DFT results

- amorphous In-Ga-Zn-O (In:Ga:Zn = 2:3:1), O atom (bonded to 2 Ga and 1 Zn; 2.98 Å from the defect) at an O vacancy holding two H (charge 0; as two H on metals; the missing O was bonded to 1 In and 2 Ga; nearest metals Ga at 1.8 Å, In at 2.1 Å, Ga at 2.5 Å, Zn at 3.3 Å and Ga at 3.4 Å): r²SCAN (remark: such values missed their lab check; a learned potential made the glass) ¹⁷O NMR quadrupolar coupling parameter C_Q 5.46 MHz, asymmetry parameter η of the electric field gradient tensor 0.47